First-principles data

- Nb5V5Pd2 (space group Pmmm), superlattice period 1 + 1: DFT (r2SCAN) mean bond length at the Nb site for 8-fold coordination 2.721 Å
- Ti2TaNb (space group P2_1/m), superlattice period 2 + 2: DFT (r2SCAN) mean bond length at the Nb site for 8-fold coordination 2.853 Å, mean bond length at the Ta site for 8-fold coordination 2.856 Å